With r²SCAN+rVV10, we obtain for wurtzite-type ZnO containing Si at 4.17% of cation sites and charge-balancing cation vacancies at 4.17% of cation sites (zero stress, single Zn44Si2O48 SQS, lowest-energy unconstrained switching path found, 48 f.u. reversed) a cell volume per cation at the saddle point of 23.62 Å³, an axial ratio c/a at the transition state of 1.606 and a calculated VBM–CBM gap (at the transition state) of 1.23 eV.

With RPBE//rev-vdW-DF2, we obtain for the reaction Ti(N(CH3)2)2Cl2* → Ti(CH3NCH2)(N(CH3)2)Cl2* + H* on Al-terminated Al3Ti(110) precovered with 7.1 CH3 per nm² (lateral cell area: 1.4 nm²) (remark: the layer has a lower arrangement that the search missed; the program warned about an electronic state; the search may have missed a lower arrangement of the layer; the layer is metastable; it binds differently on the clean surface) a transition-state energy relative to that on the clean surface, both referenced to the gas phase of 1.75 eV.

With LAK on r²SCAN geometries, we obtain for an In atom (neighbours O at 2.09, 2.10, 2.15, 2.18 and 2.22 Å; nearest metal Zn at 3.21 Å; 3.49 Å from the defect) at an O vacancy with one H 4.1 Å away (charge 0; as H on metal; the missing O was bonded to 2 In and 1 Zn; the metals nearest to the vacant site are In at 1.8 Å, In at 1.9 Å, Zn at 2.2 Å, Zn at 2.5 Å and In at 3.5 Å) in reduced-density amorphous InGaZnO4 (ρ = 5.24 g cm⁻³) (remark: not checked against measurements; a learned potential made the glass; the isotropic part lacks core polarization; this form is never the stable one in HSE06) an isotropic hyperfine constant A_iso of ¹¹⁵In of 42.6 MHz, a principal value of A(¹¹⁵In) with the smallest magnitude of 41.6 MHz, an intermediate-magnitude principal value of the ¹¹⁵In hyperfine tensor of 42.3 MHz and a principal value of A(¹¹⁵In) with the largest magnitude of 44.0 MHz.

With LAK on r²SCAN+rVV10 geometries, we obtain for zirconium-doped 2H-WS2 (P63/mmc) at a doping level of 7.7×10²⁰ atoms/cm³ (4.17% W-site substitution) (ordered uncharged dopants in a bulk layered crystal, r2SCAN+rVV10-optimized lattice of the undoped material, spin-orbit effects ignored) (remark: not checked against measurements; its carriers just fill a band of the ordered array, and might be free in a random alloy) a calculated eigenvalue gap between occupied and empty bands of the doped system on the k-mesh used of 0.114 eV.

With DD-PBE0 on HSE06 geometries, we obtain for the (N_Si–S_Si) defect complex in diamond cubic silicon (charge 0, spin 1/2, about C3v symmetry, nucleus: Si with 1 N at 1.83 Å and 3 Si at 2.36 to 2.42 Å, 4.58 Å from the atom with the most spin, mean of 3 alike) (remark: the cell is far too small for this state; sensitive to the k-mesh) a spin density integrated over the atom's Voronoi cell of 0.020 electrons.

Calculations on a C atom (in a molecule with no bond to the surface; bonded to 3 H and C; one of 2 alike) of intact adsorbed Hf(MeCp)2Me(OMe) on amorphous SiO2 with 4.1 Si-CH3 per nm² (coverage 0.69 per nm²) with r²SCAN ΔSCF on r²SCAN+rVV10 geometries (remark: not checked against measurements; one small patch, and a learned potential made the glass) yield a core-level C 1s binding-energy shift (relative to C bonded to 3 H and C in gaseous Hf(MeCp)2Me(OMe)) of -1.17 eV and a final-state (screening) part of the C 1s shift (relative to C bonded to 3 H and C in gaseous Hf(MeCp)2Me(OMe)) of -0.77 eV.

With LAK on r²SCAN geometries, we obtain for a Zn atom (bonded to 5 O and 1 H; to 5 O without the defect; 1.77 Å from the defect) at interstitial H (charge -1; as H on metal; nearest metals Zn at 1.7 Å, Zn at 1.8 Å, Zn at 2.4 Å, Zn at 3.0 Å and Zn at 3.3 Å) in In-Zn-O in the amorphous phase (In:Zn at. ratio 1:3) (remark: such values missed their lab check; a learned potential made the glass; it may ionize in a larger cell; usually not the lowest form at this charge) an electric quadrupole interaction constant C_Q(⁶⁷Zn) of 11.1 MHz.

With r²SCAN+rVV10, we obtain for layered hexagonal (held flat) Al0.75Sc0.25N with O on 6.25% of the anion sites and compensating vacancies on 2.08% of the cation sites (clamped to the wurtzite phase's (0001) plane at 0% biaxial strain, one quasi-random Al35Sc12N45O3 cell) an effective coordination number around Al of 3.5, an average bond length of Al of 1.845 angstrom, an effective coordination number around Sc of 4.4, an average bond length of Sc of 2.035 angstrom, an effective coordination number around N of 3.6 and an average bond length of N of 1.883 angstrom.

Calculations on atomic N adsorbed on β-Si3N4(0001) with 6.0 Cl and 6.0 NH per nm² (coverage 0.67 per nm², reacted: NCl (with Cl from the surface, on Si)) with RPBE-D3//r²SCAN+rVV10 (remark: not checked against measurements; other products may be lower) yield a reaction energy for chemisorption from the gas, with reaction at the surface (negative = exothermic) of -1.84 eV.

With HSE06 on r²SCAN+rVV10 geometries, we obtain for perovskite BaZrO3 with 2 Ta substituting for Zr and 1 Ba vacancy per 8 formula units (stress-free R-3m cell, most stable atomic arrangement found) (remark: not checked against measurements) a calculated VBM–CBM gap of 4.50 eV.

With transition-state theory with Eckart tunneling on CCSD(T)//ωB97X-D3(BJ), we obtain for the gas-phase formation of RuOF3I and HF from RuOF4 and HI by protonolysis (remark: the same calculation in ωB97M-V missed its lab check on rates; part of the path wasn't followed, so the barrier may be higher; its basis overbinds saddles with such heavy atoms, so the barrier is probably too low) a log₁₀[k∞(100 °C)/(cm³ molec⁻¹ s⁻¹)] of -18.0, a log₁₀[k∞(200 °C)/(cm³ molec⁻¹ s⁻¹)] of -16.9, a log₁₀[k∞(300 °C)/(cm³ molec⁻¹ s⁻¹)] of -16.2 and a log₁₀[k∞(400 °C)/(cm³ molec⁻¹ s⁻¹)] of -15.6.

Calculations on the reaction HI* → H* + I* on Ru(0001) precovered with 1.9 (EtCp) per nm² (lateral cell area: 1.59 nm²) with rev-vdW-DF2 (remark: this method missed its lab check on clean surfaces' barriers; any barrier to entering the layer is left out) yield an apparent activation energy relative to the gas-phase reactant of -0.55 eV.

Calculations on an O atom (bonded to 1 Ga and 2 Zn at 1.82 to 1.93 Å) in amorphous In-Ga-Zn oxide (In:Ga:Zn = 1:3:6) (defect-free, quenched sample 6) with r²SCAN with semicore states (remark: such values missed their lab check; a learned potential made the glass) yield a C_Q(¹⁷O) of 4.86 MHz.

With DFT-PBEsol, we obtain for atomic nitrogen adsorbed on the (110) surface of ruthenium aluminide (Pm-3m) (stepped (5 4 -1) surface without reconstruction, 10.9 Å terraces, step edges parallel to [1-11], N atoms 10.3 Å apart along the step, each bound at the step to 1 terrace and 1 step-bottom Ru atoms) (remark: not checked against measurements; on a coarse k-mesh; may be a saddle) an energy relative to the most stable step site of 0.73 eV.

With PBEsol on HSE06 geometries, we obtain for the (Ge_Al–Y_Al) defect complex in wurtzite aluminum nitride (P63mc) (charge 0, spin 1/2, about C1 symmetry, nucleus: Al with 4 N at 1.87 to 1.90 Å, 3.17 Å from the atom with the most spin) (remark: this charge is never the stable one) a ²⁷Al quadrupolar coupling constant of -1.96 MHz and a spin density integrated over the atom's Voronoi cell of 0.012 electrons.

With DFT-PBEsol, we obtain for a single Al adatom on W(211) a closest W separation at the diffusion saddle point (lowest-barrier hop) of 2.65 angstrom, a perpendicular height at the transition state for the most favourable hop, referenced to the clean surface's highest atom of 1.40 angstrom, an atoms-in-molecules (AIM) charge at the saddle point of the minimum-barrier hop of 0.67 e and a Hirshfeld spin moment (absolute value) of the diffusing adatom at the top of the lowest hopping barrier of 0.00 μB.

With DFT-HSE06, we obtain for diffusion of interstitial O in diamond-cubic germanium (Fd-3m) (path: the lowest for long-range travel, charge 0) (remark: the same calculation in r2SCAN missed its lab check) a volume of migration, defined as +∂Em/∂p of -2.8 Å³, a minimum ∂Em/∂ε_biax over orientations, (001) plane, tensile strain positive of -26 meV/%, a strain derivative of the migration barrier for biaxial strain in the (001) plane (tensile positive), maximum over orientations of 102 meV/%, a minimum strain derivative of the migration barrier over orientations, uniaxial stress along [110] (tensile strain positive) of -48 meV/% and a highest change in migration barrier per unit tensile strain over all orientations, uniaxial stress along [110] of 94 meV/%.

Calculations on OCFO* → CFO* + O* on Cu(111) with RPBE//rev-vdW-DF2 (remark: not checked against measurements) yield a ΔE_rxn (species adsorbed separately) of 1.50 eV.

With HSE06 ΔSCF on r²SCAN geometries, we obtain for a Zn atom (neighbours O at 2.00, 2.08 and 2.19 Å; H at 1.69 Å; nearest metal Zn at 2.71 Å; 1.69 Å from the defect) at an O vacancy with one H 2.8 Å away (charge -1; as H on metal; the missing O was bonded to 1 Ga and 2 Zn; the metals nearest to the vacant site are Zn at 1.5 Å, Ga at 1.6 Å, Zn at 1.9 Å, Zn at 3.2 Å and Zn at 3.5 Å) in amorphous Ga-Zn oxide (Ga:Zn = 1:5) (remark: not checked against measurements; a learned potential made the glass; metals trap two of the electrons, and in HSE06 such forms are almost never as stable as charge +1; without the cell's charged background, about 0.2 eV higher per unit of positive charge) a ΔEB(Zn 2p) with respect to the pristine-film Zn average of 0.12 eV.

With r²SCAN with half a core hole, we obtain for an O atom (neighbours In at 1.97 Å (which has 5 O), In at 2.10 Å (6 O), In at 2.20 Å (5 O)) in In-Ga-Zn oxide (amorphous, 10:1:1 metal atomic ratio) (pristine, quenched model 5, 1 eV broadening, energies calibrated against the measured ZnO peak) (remark: such values missed their lab check; a learned potential made the glass) an O K-edge onset energy (σ = 0.25 Mb) of 530.68 eV, an intensity-weighted mean energy of the O K-edge absorption (528–548 eV) of 538.77 eV, an O K-edge XANES peak energy (peak 1 of 3) of 532.4 eV, an E_peak (O K-edge XAS, 2nd of 3 peaks) of 538.5 eV and an O K-edge absorption peak energy (3rd of 3 peaks) of 544.9 eV.

Calculations on the etch step (*Cl)2(*O)2(*OH)Zn → the surface without it + ZnCl2(g) (ZnCl2 leaving; once the site has reacted with 2 HCl) on bare (10-10)-oriented wurtzite ZnO surface (1.34 nm² slab model) with r²SCAN+rVV10 (remark: the saddle covers only part of the step; the saddle may be that of another motion; so low a frequency is only rough) yield a TS imaginary frequency (lower bound) of 29 cm-1.

Calculations on the HfSSe-on-HfS2 bilayer, with the HfSSe layer ordered Se-Hf-S upward, going from AbC AcB to AbC BaC stacking by sliding (atomic planes listed from the bottom, A/B/C for anions, layers strained to share one in-plane unit cell) with DFT (LDA) (remark: not checked against measurements) yield an in-plane lattice parameter a of 3.591 angstrom, a change in the potential step ΔV = V(vacuum above) − V(vacuum below) of -179.6 mV, a reversible 2D polarisation P⊥ (half the absolute change in perpendicular dipole moment per unit area) of 0.795 pC/m, an energy barrier to interlayer sliding away from AbC AcB stacking of 13.83 meV per unit cell, a sliding energy barrier per unit area, starting from AbC AcB stacking of 1.238 meV/Å^2 and an energy barrier to interlayer sliding away from AbC BaC stacking of 9.27 meV per unit cell.

Calculations on an O atom (bonded to 3 Al at 1.79 to 1.89 Å; 2.8 Å from the defect's centre; 2.6 Å into the amorphous Al2O3 from the interface) at an O vacancy (charge 0; 0.8 Å into the amorphous Al2O3 from the interface) in a stack of Al2O3 on In0.5Ga0.5As(001) with cation termination with HSE06 ΔSCF (remark: atoms' shifts narrowly missed their lab check; one small model of the interface; the alloy is an ordered stand-in; atoms move off their sites) yield an O 1s BE shift (reference: mean peak position inside the amorphous Al2O3, defect absent) of 0.18 eV.

Calculations on calcium and tantalum co-doped HfO2, monoclinic P21/c polymorph, 3.12% and 6.25% of cation sites respectively (0 GPa, Hf29Ta2CaO64 quasirandom supercell, single configuration) with DFT (LDA) (remark: not checked against measurements) yield an energy above the polar orthorhombic phase (Pca2_1) of -46.8 meV per formula unit.

Calculations on the reaction SiH3* + H* → SiH2* + H2(g) (elimination from an adsorbed fragment; the group's H leaves with the other site's H) at the two atoms of one dimer (Si-SiH3 and Si-H) on 3C-SiC(001)-2×1, otherwise covered with H (lateral cell area of 1.52 nm²) with rev-vdW-DF2//r²SCAN+rVV10 (remark: not checked against measurements) yield an activation energy barrier (Ea) of 2.63 eV.

Calculations on SiICH3(ads) → SiCH3(ads) + I(ads) on Si-terminated Mo5Si3(110) with harmonic transition-state theory on rev-vdW-DF2 (remark: this method missed its lab check on barriers) yield a log10(k1/s⁻¹), forward step, T = 200 °C of 9.8, a log10(k1/s⁻¹), forward step, T = 300 °C of 10.3, a log10(k1/s⁻¹), forward step, T = 400 °C of 10.6 and a lg(k_rev/s⁻¹) at 300 °C, site-normalised, unit coverages of 4.1.

With HSE06 (partly with r²SCAN force constants) + T-matrix and Boltzmann transport, we obtain for a Re_Ga center in wurtzite gallium(III) nitride (orientation-averaged, defect charge +2, spin moment 2 μB, concentration 1·10²⁰ cm⁻³, neglecting scattering by free electrons and holes) (remark: the same calculation in r2SCAN missed its lab check on dopants that give free carriers; the defect's scattering is probably a little low; leaves out scattering by the defect's spin or reorientation; from a small supercell, whose images affect the defect strongly) a lattice thermal conductivity κL at room temperature including only the force-constant perturbation of the defect of 155 W/m·K.

With DD-PBE0 on HSE06 geometries, we obtain for the (Mg_B–H_i) defect complex in h-boron nitride (at the measured lattice, charge +1, spin 1/2, about C1 symmetry, nucleus: Mg with 4 N at 1.96 to 2.12 Å and 1 H at 2.12 Å, part of the defect, 2.0 Å from the atom with the most spin) a magnesium-25 quadrupole coupling constant eQV_zz/h of -12.0 MHz and a spin density integrated over the atom's Voronoi cell of 0.000 electrons.

With PBEsol + Kubo-Greenwood, we obtain for amorphous Ni3Al (melt-quenched, begun with parallel moments, atoms at rest) (remark: this method missed its lab check on glasses; a learned potential made the glass) a channel-resolved ρ0, spin parallel to the initial moments of 160 μΩ-cm and a residual resistivity of one spin channel alone, spin antiparallel to the starting moments of 160 μΩ-cm.

With DFT-r2SCAN, we obtain for an O atom (bonded to 4 Zn; 2.61 Å from the defect) at an O vacancy holding one H (charge +1; as H on metal; the missing O was bonded to 4 Zn; nearest metals Zn at 1.9 Å, Zn at 2.0 Å, Zn at 2.2 Å, Zn at 2.3 Å and Zn at 2.7 Å) in In-Zn-O in the amorphous phase (In:Zn at. ratio 1:5) (remark: not checked against measurements; a learned potential made the glass; without the cell's charged background, about 0.2 eV higher per unit of positive charge; with the core hole its sign may differ) an initial-state oxygen 1s core-electron binding energy minus its mean value in the film without defects of -0.02 eV and an initial-state O 1s core-level shift (CLS) from the same atom's binding energy in the pristine structure of 0.17 eV.

With PBEsol ΔSCF on r²SCAN+rVV10 geometries, we obtain for a surface Hf atom (bonded to 4 O and 2 F, and to C of the adsorbate; 1.1 Å below the adsorbate-free surface's top heavy atom) beside intact adsorbed CO on monoclinic HfO2(001) after fluorination, with 7.6 F atoms/nm² in bridge sites (areal coverage of 0.95 per square nanometer) (remark: its lab check passed, but had no case like this; one of several forms of this termination; the surface is metastable, as it has a lower form; less sure for a transition metal in a compound) a ΔBE(Hf 4f7/2) vs. the substrate peak of 0.16 eV.

Calculations on the third transition state in the aqueous cleavage of the Si-O bond of Si(OH)3-OB(OH)3⁻ (a cluster model of borosilicate glass) by two HF (3 further explicit waters, etchant at 1 mol/L, its parts already together, associative path; at this point: Si-O breaks) with ωB97M-V/SMD//B3LYP-D4 yield a Wiberg bond index of the Si–O bond to the leaving group of 0.21, an IAO charge on the central Si atom of 1.95 e and a charge of the departing O atom in the intrinsic atomic orbital basis of -0.75 e.